DFT results

one additional N atom incorporated in an amorphous Ru37Ta37N26 matrix, in one cell, at the highest saddle of the easiest endless path, with nearby atoms Ta 1.93, Ru 1.98, Ta 2.12 Å away; r2SCAN meta-GGA (remark: a learned potential made the glass); imaginary vibrational wavenumber of the nitrogen atom in a frozen host matrix, lowest of three modes: 193 cm^-1; second-highest of the three vibrational frequencies of N in the frozen host: 565 cm^-1; highest of the three local vibrational mode (LVM) frequencies of N in the frozen host: 647 cm^-1